Relaxed structures from a DFT study of Ga on As's site near the interface of Al2O3 on cation-terminated In0.5Ga0.5As(001)

They can include metastable forms and reference structures, such as a clean host or a free molecule. Learned potentials proposed many of the starting structures, and made any amorphous part.

A periodic cell (Al58As47Ga29H2In28O98, charge -1, net moment 1 μB), relaxed in r2SCAN:
262
Lattice="11.849 0 0 0 11.7451 0 0.4268 0.5867 31.418" pbc="T T T"
Ga 9.042 3.04 0.03
In 6.579 5.66 0.014
In 0.504 0.104 0.111
O 7.896 10.697 0.178
Ga 2.707 3.309 0.263
In 11.376 6.657 0.308
In 6.055 0.288 0.379
Ga 2.938 9.158 0.894
Ga 8.981 9.355 0.879
As 4.417 4.754 1.518
As 10.248 4.708 1.626
Ga 7.77 1.767 1.652
As 1.566 7.447 1.824
As 7.568 7.498 1.761
As 1.717 1.678 1.86
As 4.456 10.64 1.966
As 10.584 10.802 1.95
In 0.047 3.245 3.102
In 5.923 3.18 3.052
Ga 3.127 6.075 3.209
Ga 8.923 6.061 3.231
Ga 9.021 0.416 3.294
In 6.022 9.007 3.272
In 0.117 9.089 3.332
Ga 3.044 0.303 3.394
As 1.714 4.62 4.647
As 4.463 1.78 4.747
As 7.548 4.592 4.673
As 4.382 7.595 4.732
As 10.318 7.561 4.695
As 7.686 10.517 4.668
As 10.387 1.84 4.767
As 1.714 10.527 4.815
In 6.072 0.235 6.134
In 0.126 6.118 6.122
In 0.092 0.3 6.193
Ga 3.056 3.204 6.178
Ga 8.966 3.229 6.187
In 6.014 6.114 6.152
Ga 8.98 9.049 6.163
Ga 3.068 9.066 6.237
As 4.413 4.671 7.649
As 10.354 4.687 7.639
As 7.608 7.597 7.641
As 10.335 10.54 7.631
As 1.707 1.745 7.672
As 7.624 1.726 7.652
As 1.683 7.591 7.658
As 4.453 10.553 7.655
Ga 3.075 0.27 9.108
Ga 8.986 0.256 9.104
In 6.021 3.202 9.103
In 11.932 3.203 9.116
Ga 3.056 6.131 9.102
Ga 8.995 6.151 9.091
In 6.019 9.067 9.121
In 11.921 9.073 9.099
As 4.426 1.744 10.587
As 10.349 1.717 10.594
As 1.673 4.701 10.578
As 7.63 4.691 10.566
As 4.426 7.572 10.585
As 10.35 7.59 10.594
As 7.626 10.533 10.586
As 1.673 10.551 10.557
In 6.065 0.304 12.037
Ga 3.042 3.232 12.002
Ga 8.997 3.231 12.019
Ga 3.013 9.043 11.975
Ga 8.972 9.044 12.037
In 11.946 0.253 12.078
In 6.056 6.143 12.078
In 11.949 6.146 12.096
As 4.403 10.509 13.364
As 1.664 1.825 13.49
As 7.639 1.818 13.505
As 4.42 4.66 13.498
As 10.321 10.489 13.51
As 10.365 4.646 13.56
As 7.66 7.591 13.587
As 1.675 7.652 13.564
Ga 3.082 0.279 14.747
Ga 9.001 0.299 14.895
Ga 3.061 6.129 14.939
In 5.993 9.143 14.899
In 5.975 3.2 15.016
In 11.94 3.222 15.111
Ga 9.024 6.073 15.071
In 11.813 8.998 15.075
As 1.616 10.713 16.209
As 4.501 1.478 16.337
As 7.464 10.776 16.307
As 4.504 7.571 16.388
As 10.376 1.588 16.503
As 7.65 4.551 16.535
As 1.774 4.722 16.494
As 10.384 7.445 16.692
Ga 2.909 9.068 17.409
Ga 8.764 9.127 17.497
Ga 3.076 2.924 17.628
In 6.425 6.457 17.798
In 0.437 0.495 18.019
Ga 8.888 2.835 18.003
O 1.535 8.019 18.152
In 6.093 0.409 18.28
In 0.503 6.203 18.311
O 7.388 8.178 18.392
O 1.629 2.137 18.586
O 7.864 1.509 18.921
O 4.347 3.349 18.94
H 9.659 3.717 19.02
O 2.827 10.04 19.088
O 8.761 10.185 19.117
O 3.378 6.036 19.51
O 4.345 0.718 19.596
Al 1.37 9.005 19.587
O 5.741 10.266 19.672
O 0.741 4.637 19.767
Al 4.591 4.855 19.786
O 6.082 5.848 19.791
Al 7.237 9.316 19.759
O 11.518 9.351 19.831
O 11.684 11.776 19.952
Al 1.17 2.969 20.073
Al 10.211 10.658 20.123
Al 4.057 10.805 20.144
O 11.811 6.973 20.468
Al 4.397 2.263 20.572
Al 8.038 1.49 20.742
O 11.486 2.516 20.823
O 6.298 2.221 20.887
O 2.286 8.336 20.946
Al 3.118 6.828 20.997
O 9.601 0.506 21.105
O 2.622 2.945 21.086
O 7.218 8.226 21.192
Al 0.48 5.527 21.252
Al 11.029 8.354 21.335
O 4.776 4.039 21.372
Al 6.22 6.73 21.362
O 9.612 9.553 21.404
O 8.592 3.111 21.496
Al 11.451 0.857 21.628
O 3.216 10.633 21.797
Al 10.318 3.299 21.949
Al 6.732 3.704 21.905
O 7.371 11.936 21.905
O 2.145 5.675 21.991
O 4.572 6.943 21.982
O 4.331 1.211 22.164
O 10.98 4.924 22.235
O 1.275 0.939 22.381
Al 3.091 4.092 22.438
O 6.95 5.452 22.356
O 9.921 7.403 22.466
Al 8.52 8.564 22.492
O 0.362 9.06 22.52
Al 2.18 9.262 22.47
Al 6.012 1.096 22.602
Al 9.009 11.499 22.797
Al 2.899 12.122 22.815
O 10.893 11.444 23.009
O 11.031 2.333 23.256
O 6.548 2.702 23.348
Al 10.295 6.043 23.496
O 1.624 3.758 23.602
O 2.904 8.112 23.631
O 4.18 4.759 23.697
O 8.575 9.973 23.661
Al 1.061 2.07 23.79
Al 3.823 6.568 23.813
O 7.632 7.695 23.824
Al 11.828 10.233 23.816
O 8.868 1.164 23.943
Al 7.282 6 24.049
O 1.813 10.342 24.067
O 8.965 5.184 24.237
O 6.199 0.462 24.357
O 2.823 1.299 24.352
O 11.769 6.368 24.446
Al 7.361 1.779 24.59
Al 1.199 5.115 24.731
O 5.308 6.827 24.72
Al 10.327 1.693 24.918
Al 8.194 8.948 25.092
Al 2.42 8.987 25.099
O 12.111 1.442 25.224
Al 5.056 4.644 25.245
O 6.811 4.791 25.246
O 2.642 5.957 25.242
O 11.037 9.566 25.232
O 6.374 9.548 25.371
O 9.491 7.577 25.553
Al 8.555 4.156 25.72
Al 11.417 7.777 25.715
O 10.266 3.375 25.8
Al 6.111 11.229 25.839
Al 3.723 1.459 25.878
Al 5.417 8.168 25.892
O 7.865 2.529 26.038
O 4.651 3.021 25.961
O 1.259 8.323 26.214
O 3.745 8.752 26.216
O 9.768 0.514 26.288
O 1.061 4.299 26.306
O 4.596 11.791 26.515
O 8.601 9.719 26.683
Al 10.297 10.52 26.696
Al 0.772 1.039 26.827
O 4.533 5.36 26.891
Al 2.632 5.103 27.029
O 2.423 1.482 27.111
Al 11.451 3.664 27.108
O 11.148 6.58 27.069
Al 9.382 6.681 27.07
O 6.582 7.478 27.076
O 12.127 11.166 27.055
O 8.712 5.081 27.248
O 6.976 12.058 27.182
Al 8.47 1.31 27.393
Al 2.62 8.088 27.602
Al 4.867 3.657 27.742
O 11.583 2.053 27.86
O 1.923 6.453 27.982
Al 7.626 8.881 28.036
Al 5.601 6.346 28.129
O 3.118 3.801 28.209
O 10.824 9.464 28.2
Al 5.437 12.068 28.339
O 4.93 2.069 28.449
O 4.175 7.551 28.413
O 6.022 9.716 28.392
O 8.679 2.708 28.519
O 6.241 4.638 28.485
Al 12.113 6.219 28.476
O 8.86 7.512 28.469
Al 0.4 10.381 28.601
Al 7.987 4.273 28.721
O 11.787 4.497 28.693
O 1.986 9.504 28.694
Al 3.107 1.925 28.756
O 9.28 12.105 28.856
O 3.723 11.876 29.129
Al 10.699 1.329 29.258
Al 5.2 8.574 29.428
Al 9.981 8.517 29.47
O 8.427 9.564 29.516
O 6.207 7.139 29.741
O 11.432 7.218 29.693
O 11.832 11.714 29.731
Al 3.037 10.462 29.787
Al 8.111 11.224 29.846
O 6.516 11.991 29.804
O 1.752 2.101 29.911
Al 0.684 3.521 30.025
O 8.361 4.841 30.393
O 10.964 2.641 30.522
O 4.191 9.367 30.595
H 4.163 3.213 30.717
O 1.54 4.627 31.068
O 10.442 8.875 31.181
O 2.161 10.764 31.275

A periodic cell (Al58As47Ga29H2In28O98, charge -1, net moment 1 μB), relaxed in r2SCAN:
262
Lattice="11.849 0 0 0 11.7451 0 0.4268 0.5867 31.418" pbc="T T T"
In 5.437 0.888 0.043
Ga 9.005 2.933 0.002
In 6.598 5.698 0.009
In 0.505 0.097 0.13
O 8.138 10.962 0.224
In 11.336 6.674 0.326
Ga 2.72 3.247 0.453
Ga 2.95 9.185 0.922
Ga 9.067 9.441 0.915
Ga 7.886 1.041 1.175
As 4.489 4.685 1.506
As 10.188 4.668 1.588
As 7.586 7.561 1.728
As 1.589 7.413 1.789
As 4.483 10.753 1.851
As 1.652 1.631 1.952
As 10.695 10.777 2.05
In 6.089 2.958 2.882
In 11.831 3.259 3.123
Ga 3.13 6.025 3.164
Ga 8.895 6.057 3.213
In 5.994 9.073 3.194
Ga 8.982 0.333 3.279
Ga 3.071 0.249 3.417
In 0.181 9.001 3.37
As 7.522 4.541 4.606
As 1.709 4.601 4.629
As 4.491 1.779 4.702
As 10.312 1.818 4.733
As 10.309 7.527 4.691
As 4.383 7.597 4.656
As 7.66 10.481 4.685
As 1.725 10.498 4.836
In 6.05 0.232 6.128
In 11.908 0.287 6.15
Ga 3.068 3.176 6.143
In 0.123 6.092 6.118
In 6.006 6.092 6.075
Ga 8.935 3.235 6.167
Ga 3.082 9.031 6.227
Ga 8.968 9.014 6.161
As 1.695 1.722 7.632
As 7.614 1.717 7.641
As 4.409 4.668 7.61
As 10.348 4.66 7.629
As 1.683 7.57 7.647
As 7.591 7.553 7.617
As 4.456 10.525 7.649
As 10.323 10.524 7.613
Ga 3.061 0.249 9.08
Ga 8.979 0.245 9.089
In 6.008 3.199 9.079
In 11.934 3.178 9.098
Ga 3.055 6.11 9.086
Ga 8.987 6.128 9.075
In 6.025 9.039 9.107
In 11.918 9.062 9.079
As 1.667 10.537 10.546
As 4.412 1.732 10.56
As 10.345 1.702 10.583
As 1.669 4.683 10.563
As 7.622 4.675 10.556
As 4.422 7.555 10.575
As 10.344 7.577 10.574
As 7.623 10.517 10.572
In 6.054 0.294 12.012
Ga 3.037 3.217 11.989
Ga 8.991 3.217 12.007
Ga 3.01 9.03 11.963
Ga 8.97 9.031 12.024
In 11.942 0.24 12.068
In 6.051 6.13 12.07
In 11.945 6.135 12.077
As 4.398 10.502 13.353
As 1.66 1.813 13.482
As 7.63 1.804 13.492
As 4.414 4.648 13.491
As 10.36 4.638 13.548
As 10.317 10.477 13.501
As 1.669 7.64 13.553
As 7.656 7.581 13.578
Ga 3.079 12.016 14.742
Ga 8.994 0.288 14.884
Ga 3.058 6.12 14.931
In 5.989 9.136 14.889
In 5.972 3.19 15.007
In 11.937 3.216 15.099
Ga 9.02 6.065 15.062
In 11.811 8.989 15.066
As 1.613 10.706 16.205
As 4.494 1.475 16.337
As 7.459 10.768 16.303
As 4.5 7.566 16.384
As 10.37 1.583 16.491
As 7.644 4.546 16.53
As 1.768 4.718 16.49
As 10.378 7.441 16.687
Ga 2.905 9.065 17.409
Ga 8.758 9.123 17.496
Ga 3.073 2.926 17.628
In 6.423 6.454 17.798
In 0.435 0.499 18.007
Ga 8.884 2.832 17.993
O 1.532 8.018 18.157
In 6.091 0.408 18.275
In 0.495 6.204 18.305
O 7.384 8.175 18.398
O 1.626 2.139 18.592
O 7.859 1.511 18.92
O 4.341 3.358 18.944
H 9.661 3.707 19.013
O 2.825 10.042 19.088
O 8.757 10.184 19.117
O 3.379 6.05 19.516
O 4.346 0.725 19.6
Al 1.367 9.006 19.589
O 5.738 10.269 19.676
O 0.738 4.642 19.769
Al 4.588 4.866 19.789
O 6.083 5.852 19.798
Al 7.234 9.317 19.762
O 11.515 9.357 19.835
O 11.68 11.78 19.941
Al 1.169 2.975 20.076
Al 10.205 10.659 20.119
Al 4.053 10.811 20.143
O 11.809 6.981 20.472
Al 4.397 2.274 20.571
Al 8.039 1.502 20.739
O 11.487 2.521 20.835
O 6.299 2.238 20.889
Al 3.118 6.84 21.004
O 2.284 8.347 20.953
O 9.601 0.513 21.101
O 2.62 2.956 21.092
O 7.217 8.235 21.201
Al 0.481 5.536 21.252
Al 11.027 8.361 21.339
O 4.772 4.053 21.377
Al 6.219 6.739 21.367
O 9.61 9.56 21.408
O 8.594 3.123 21.496
Al 11.453 0.851 21.609
O 3.208 10.649 21.799
Al 6.736 3.722 21.904
O 7.374 11.956 21.91
Al 10.319 3.308 21.956
O 2.144 5.684 21.994
O 4.572 6.952 21.989
O 4.334 1.228 22.164
O 10.98 4.936 22.236
O 1.269 0.955 22.38
Al 3.093 4.104 22.443
O 6.953 5.468 22.366
O 9.922 7.414 22.48
Al 8.52 8.576 22.503
O 0.357 9.069 22.524
Al 2.175 9.275 22.475
Al 6.015 1.121 22.599
Al 9.012 11.515 22.802
Al 2.897 12.144 22.806
O 10.896 11.458 23.003
O 11.026 2.374 23.284
O 6.551 2.727 23.349
Al 10.297 6.046 23.499
O 1.625 3.774 23.612
O 2.9 8.122 23.634
O 4.18 4.769 23.711
O 8.578 9.99 23.67
Al 1.047 2.09 23.784
Al 3.824 6.581 23.824
O 7.637 7.711 23.839
Al 11.821 10.242 23.819
O 8.877 1.178 23.952
Al 7.278 6.018 24.063
O 1.801 10.347 24.075
O 2.825 1.31 24.346
O 8.966 5.205 24.259
O 6.203 0.492 24.353
O 11.757 6.374 24.47
Al 7.371 1.807 24.586
Al 1.203 5.13 24.745
O 5.311 6.846 24.727
Al 10.325 1.728 24.938
Al 2.407 8.99 25.104
Al 8.192 8.968 25.108
O 12.111 1.459 25.225
O 11.026 9.581 25.239
Al 5.056 4.649 25.258
O 6.809 4.813 25.266
O 2.642 5.979 25.251
O 6.373 9.568 25.368
O 9.475 7.61 25.597
Al 11.399 7.786 25.735
O 10.272 3.408 25.846
Al 8.559 4.191 25.753
Al 6.126 11.251 25.822
Al 3.737 1.458 25.863
Al 5.414 8.191 25.893
O 7.88 2.554 26.032
O 4.661 3.021 25.976
O 1.246 8.33 26.225
O 3.736 8.761 26.217
O 9.777 0.545 26.307
O 1.079 4.309 26.32
O 4.607 11.792 26.506
O 8.589 9.765 26.698
Al 10.292 10.547 26.696
Al 0.786 1.041 26.814
O 4.526 5.363 26.9
O 12.135 11.173 27.049
O 2.439 1.473 27.1
Al 11.478 3.679 27.136
Al 2.636 5.108 27.053
O 11.125 6.595 27.102
Al 9.356 6.734 27.122
O 6.568 7.525 27.097
O 6.987 12.071 27.173
O 8.681 5.133 27.283
Al 8.469 1.341 27.407
Al 2.617 8.092 27.603
Al 4.87 3.651 27.757
O 11.622 2.059 27.868
O 1.917 6.461 27.996
Al 5.591 6.373 28.137
Al 7.616 8.977 28.074
O 3.128 3.79 28.235
O 10.806 9.497 28.206
Al 5.456 12.005 28.325
O 4.17 7.568 28.419
O 5.984 9.787 28.401
O 4.947 2.055 28.475
O 8.604 2.743 28.524
O 6.209 4.662 28.52
Al 12.105 6.238 28.5
O 8.832 7.6 28.508
Al 0.411 10.374 28.588
Al 3.125 1.883 28.738
Al 7.955 4.309 28.744
O 11.832 4.504 28.724
O 1.986 9.499 28.695
O 9.292 12.167 28.878
O 3.738 11.85 29.126
Al 10.767 1.305 29.263
Al 5.191 8.6 29.432
Al 9.962 8.591 29.5
O 8.399 9.677 29.584
O 6.213 7.179 29.74
O 11.408 7.243 29.706
O 11.87 11.693 29.731
Al 3.027 10.451 29.802
O 6.496 12.032 29.825
O 1.824 2.07 29.934
Al 8.118 11.36 29.941
Al 0.759 3.498 30.027
O 8.338 4.833 30.423
O 11.049 2.605 30.512
O 4.181 9.364 30.608
H 4.352 2.743 31.132
O 1.662 4.566 31.072
O 10.464 8.936 31.19
O 2.158 10.763 31.287

A periodic cell (Al58As47Ga29H2In28O98), relaxed in r2SCAN:
262
Lattice="11.849 0 0 0 11.7451 0 0.4268 0.5867 31.418" pbc="T T T"
In 0.514 0.1 0.108
In 5.45 0.926 0.057
O 8.137 10.996 0.225
In 11.35 6.662 0.308
Ga 2.708 3.217 0.444
Ga 2.955 9.183 0.907
Ga 9.073 9.447 0.904
Ga 7.937 1.018 1.141
As 4.473 4.74 1.449
As 10.188 4.655 1.563
As 7.582 7.576 1.72
As 1.59 7.414 1.782
As 4.486 10.752 1.836
As 1.634 1.623 1.951
As 10.684 10.794 2.042
In 5.78 3.191 3.125
In 11.817 3.254 3.119
Ga 3.096 6.035 3.187
Ga 8.91 6.065 3.167
In 5.977 9.073 3.195
Ga 8.971 0.344 3.293
Ga 3.031 0.2 3.383
In 0.155 8.994 3.356
As 7.553 4.533 4.585
As 1.698 4.582 4.631
As 10.321 1.801 4.736
As 10.305 7.502 4.682
As 4.381 7.585 4.654
As 7.667 10.46 4.672
As 4.428 1.68 4.761
As 1.709 10.468 4.832
In 0.116 6.076 6.127
In 5.991 6.073 6.081
In 6.08 0.178 6.16
In 11.903 0.259 6.159
Ga 3.035 3.167 6.176
Ga 8.939 3.183 6.183
Ga 3.072 9.009 6.232
Ga 8.967 8.991 6.157
As 1.679 1.697 7.641
As 4.404 4.645 7.612
As 10.335 4.64 7.62
As 7.588 7.529 7.603
As 1.674 7.553 7.647
As 10.315 10.498 7.611
As 7.605 1.699 7.654
As 4.445 10.5 7.651
Ga 3.058 0.231 9.092
Ga 8.978 0.219 9.099
In 5.999 3.183 9.099
In 11.919 3.162 9.107
Ga 3.047 6.096 9.092
Ga 8.98 6.106 9.079
In 6.017 9.011 9.111
In 11.912 9.044 9.09
As 1.661 10.521 10.545
As 4.407 1.712 10.564
As 10.339 1.68 10.584
As 1.662 4.667 10.557
As 7.617 4.661 10.557
As 4.417 7.533 10.575
As 10.337 7.555 10.57
As 7.616 10.494 10.566
In 6.054 0.274 12.018
Ga 3.031 3.204 11.992
Ga 8.988 3.201 12.012
Ga 3.007 9.016 11.966
Ga 8.967 9.014 12.026
In 11.941 0.226 12.076
In 6.049 6.115 12.08
In 11.941 6.119 12.083
As 4.395 10.487 13.352
As 1.656 1.803 13.481
As 7.627 1.79 13.489
As 4.41 4.632 13.488
As 10.357 4.622 13.545
As 1.666 7.629 13.549
As 10.314 10.461 13.497
As 7.653 7.57 13.576
Ga 3.08 12.008 14.741
Ga 3.057 6.111 14.93
In 5.989 9.127 14.894
Ga 8.995 12.021 14.883
In 5.97 3.179 15.011
In 11.935 3.207 15.105
Ga 9.02 6.055 15.063
In 11.811 8.98 15.07
As 1.614 10.699 16.199
As 4.493 1.465 16.337
As 7.459 10.764 16.299
As 4.5 7.556 16.381
As 10.37 1.571 16.488
As 7.644 4.539 16.525
As 1.768 4.712 16.486
As 10.378 7.432 16.684
Ga 2.91 9.061 17.406
Ga 8.761 9.119 17.493
Ga 3.077 2.921 17.627
In 6.428 6.45 17.795
In 0.443 0.495 18.005
Ga 8.887 2.825 17.99
O 1.531 8.018 18.149
In 6.093 0.404 18.279
In 0.501 6.202 18.303
O 7.383 8.175 18.392
O 1.628 2.138 18.587
O 7.859 1.509 18.917
O 4.345 3.36 18.938
H 9.668 3.704 19.002
O 2.827 10.043 19.08
O 8.759 10.183 19.11
O 3.382 6.054 19.509
O 4.348 0.728 19.597
Al 1.367 9.006 19.584
O 5.742 10.274 19.668
O 0.743 4.644 19.764
Al 4.59 4.868 19.784
O 6.087 5.853 19.793
Al 7.236 9.318 19.756
O 11.515 9.359 19.826
O 11.682 11.782 19.935
Al 1.173 2.977 20.073
Al 10.206 10.662 20.114
Al 4.054 10.813 20.138
O 11.816 6.986 20.466
Al 4.401 2.277 20.569
Al 8.041 1.506 20.737
O 11.491 2.523 20.831
O 6.303 2.242 20.887
O 2.288 8.351 20.946
Al 3.123 6.845 20.997
O 9.603 0.517 21.097
O 2.625 2.96 21.087
Al 0.489 5.54 21.246
O 7.221 8.24 21.198
Al 11.03 8.366 21.333
O 4.776 4.058 21.373
Al 6.224 6.743 21.36
O 9.613 9.566 21.404
O 8.598 3.128 21.491
Al 11.458 0.853 21.6
O 3.21 10.653 21.792
Al 10.323 3.314 21.949
Al 6.741 3.729 21.898
O 7.378 11.965 21.915
O 2.151 5.69 21.989
O 4.577 6.958 21.985
O 4.337 1.233 22.163
O 10.987 4.941 22.228
O 1.272 0.961 22.375
Al 3.1 4.11 22.437
O 6.959 5.475 22.362
O 9.926 7.42 22.475
Al 8.523 8.585 22.499
O 0.361 9.076 22.517
Al 2.179 9.28 22.468
Al 6.018 1.13 22.6
Al 9.016 11.525 22.8
Al 2.9 12.147 22.803
O 10.899 11.47 23.002
O 11.029 2.388 23.283
O 6.555 2.738 23.347
Al 10.305 6.051 23.488
O 1.634 3.781 23.607
O 2.904 8.128 23.629
O 4.186 4.776 23.707
O 8.584 10 23.669
Al 1.049 2.1 23.774
Al 3.832 6.589 23.813
O 7.64 7.722 23.838
Al 11.826 10.25 23.81
O 8.881 1.187 23.955
Al 7.288 6.027 24.055
O 1.806 10.354 24.07
O 2.831 1.312 24.345
O 8.974 5.215 24.255
O 6.207 0.509 24.362
O 11.761 6.383 24.465
Al 7.377 1.823 24.584
Al 1.21 5.14 24.735
O 5.315 6.852 24.725
Al 10.333 1.738 24.93
Al 2.412 8.998 25.096
Al 8.197 8.98 25.105
O 12.117 1.472 25.219
O 2.65 5.986 25.249
O 11.032 9.591 25.234
Al 5.064 4.66 25.251
O 6.818 4.825 25.264
O 6.382 9.582 25.374
O 9.477 7.627 25.599
Al 8.565 4.203 25.746
Al 11.403 7.795 25.725
O 10.274 3.415 25.846
Al 6.137 11.266 25.829
Al 3.748 1.466 25.856
Al 5.42 8.201 25.883
O 7.881 2.566 26.038
O 4.668 3.033 25.978
O 1.251 8.339 26.221
O 3.742 8.771 26.212
O 9.786 0.559 26.31
O 1.084 4.321 26.314
O 4.621 11.809 26.52
O 8.595 9.779 26.7
Al 10.3 10.558 26.685
Al 0.801 1.05 26.8
O 4.534 5.372 26.899
Al 2.642 5.119 27.04
O 12.143 11.184 27.04
O 2.452 1.48 27.097
Al 11.486 3.689 27.125
O 11.126 6.609 27.097
Al 9.358 6.75 27.12
O 6.57 7.544 27.102
O 6.997 12.081 27.192
O 8.685 5.147 27.278
Al 8.478 1.356 27.402
Al 2.625 8.1 27.591
Al 4.873 3.664 27.753
O 11.645 2.072 27.863
O 1.927 6.47 27.991
Al 5.593 6.383 28.127
Al 7.624 8.996 28.073
O 3.128 3.801 28.234
O 10.813 9.51 28.204
Al 5.463 12.025 28.331
O 4.176 7.58 28.417
O 5.999 9.806 28.422
O 4.955 2.074 28.487
O 8.62 2.754 28.533
O 6.215 4.674 28.521
Al 12.114 6.25 28.485
O 8.836 7.613 28.515
Al 0.424 10.379 28.572
Al 3.134 1.893 28.731
Al 7.96 4.318 28.726
O 11.838 4.516 28.718
O 1.996 9.508 28.688
O 9.3 12.18 28.882
O 3.746 11.863 29.134
Al 10.783 1.307 29.241
Al 5.197 8.609 29.428
Al 9.973 8.604 29.495
O 8.41 9.693 29.597
O 6.212 7.184 29.742
O 11.419 7.253 29.698
O 11.883 11.699 29.72
Al 3.034 10.458 29.794
O 6.498 12.064 29.847
O 1.843 2.08 29.941
Al 8.117 11.379 29.931
Al 0.778 3.509 30.003
O 8.359 4.836 30.409
O 11.069 2.608 30.495
O 4.183 9.367 30.606
H 4.349 2.754 31.135
O 1.667 4.57 31.073
O 10.469 8.932 31.195
O 2.16 10.76 31.283
Ga 9.463 3.498 31.36
In 7.1 6.318 31.387
